DFT results

Compound; Symmetry; Theory; Formation energy [eV/atom]
MnCu4Ni3O8; R-3m; PBE+U; -1.06